| crystal | case | theory | Seebeck coefficient α for a doping density of 1e+18/cm³ at 900 K [μV K⁻¹] | Seebeck coefficient α for a doping density of 1e+19/cm³ at 900 K [μV K⁻¹] | Seebeck coefficient α for a doping density of 1e+20/cm³ at 900 K [μV K⁻¹] | Seebeck coefficient α for a doping density of 1e+21/cm³ at 900 K [μV K⁻¹] |
|---|---|---|---|---|---|---|
| olivine-type LiInSiO₄ | p-type carriers | r2SCAN+SOC | 845 | 646 | 448 | 250 |